{"formula": "P on Ti's site in amorphous TiSi", "case": "mean over sites", "xc": "PBEsol on r2SCAN geometries", "remark": "not checked against measurements; a learned potential made the glass; some hops don't start from their lowest state; some hops differ from the host atom's; sites were chosen for an easy hop of the host's atom", "binding energy to a neighbouring Ti vacancy (positive if they attract) [eV]": -0.43}